{"compound": "GeHfTe4", "space_group": "Cmc21, No. 36", "method": "r2SCAN+rVV10 and r2SCAN", "dimensionless Fröhlich coupling strength for electrons": 0.253, "conduction-band polaron binding energy [meV]": 4.0, "electron-polaron mass m_pol [m0]": 0.39, "hole–LO-phonon Fröhlich coupling αh": 0.290, "stabilisation energy of the hole polaron [meV]": 4.6, "hole polaron effective mass [m0]": 0.40}
{"compound": "Bi10Ca2O17", "space_group": "P1, No. 1", "method": "r²SCAN", "refractive index for light polarized at θ = 15° from z and φ = 151° from x": 2.204, "refractive index for light polarized at θ = 75° from z and φ = −19° from x": 2.353, "refractive index for light polarized at θ = 87° from z and φ = −109° from x": 2.409}